Computed values

We ran PET-OMAD-S (machine-learned potential) on Mg4AgBi2Sb3 (Pm) and found that its formation energy is -0.09 eV/atom.

We ran r2SCAN on HfVCN (R3m) and found that its formation energy is -1.21 eV/atom.

We ran r2SCAN on GeSiO4 (Cmmm) (remark: doubtful: it includes the strain energy of another functional's geometry) and found that its formation energy is -2.29 eV/atom.

We ran PBEsol on NiCuSn8 (C222) and found that its formation energy is -0.10 eV/atom.

When Ru2CoAg (Pmmm) is calculated with LAK (remark: doubtful: it includes the strain energy of another functional's geometry), the formation energy is 0.43 eV/atom.

We ran optB88-vdW on InSb (P4/nmm) and found that its formation energy is 0.12 eV/atom. In the lab, InSb (F-43m) shows a formation enthalpy of -7.44 kcal/mol (298 K).

We ran RPBE on MoCo (P4/mmm) and found that its formation energy is 0.13 eV/atom.

When TaSiGe2 (P-4m2) is calculated with PBEsol, the formation energy is 0.72 eV/atom.

When TlGaSeTe (P-6m2) is calculated with LDA (remark: doubtful: it includes the strain energy of another functional's geometry), the formation energy is -0.21 eV/atom.

We ran PET-OMat-S (machine-learned potential) on TaNbVN3 (P3m1) and found that its formation energy is -1.14 eV/atom.

When Rb2Cd2Cl3I3 (P-4m2) is calculated with PET-OMat-S (machine-learned potential), the formation energy is -1.27 eV/atom.

We ran PBEsol on ScCu3In2O6 (C2/m) and found that its formation energy is -1.59 eV/atom.

When EuAg2Sn3Sb (Pnma) is calculated with PBE+U, the formation energy is -0.22 eV/atom.

We ran SevenNet-l3i5 (machine-learned potential) on Co2Pt2GeSi3 (Pm) and found that its formation energy is -0.55 eV/atom.

We ran PBE on Hf2ZrTiO8 (Pmm2) and found that its formation energy is -3.25 eV/atom.

We ran RPBE on La2ScTaO7 (Cmmm) (remark: doubtful: it includes the strain energy of another functional's geometry) and found that its formation energy is -3.05 eV/atom.

When TiZr2O6 (Immm) is calculated with SevenNet-0 (machine-learned potential), the formation energy is -3.14 eV/atom.

When Sr2HfRuO6 (I4/m) is calculated with PBEsol (remark: doubtful: it includes the strain energy of another functional's geometry), the formation energy is -2.64 eV/atom.

We ran PET-OMat-S (machine-learned potential) on Sn2GeSi (Pmm2) and found that its formation energy is 0.12 eV/atom.

When GeSi5 (Imm2) is calculated with PBE, the formation energy is 0.01 eV/atom.

We ran PET-MAD-S 1.6 (machine-learned potential) on a nanosheet of Sb2TaNbTe8 and found that its formation energy is -0.14 eV/atom.

We ran MACE-MPA-0 (machine-learned potential) on VNb2CN2 (P-3m1) and found that its formation energy is -0.83 eV/atom.

We ran PBE on La2MnAl8 (P4/mmm) and found that its formation energy is -0.27 eV/atom.

When Fe2PtNi (P2/m) is calculated with optB88-vdW, the formation energy is -0.06 eV/atom.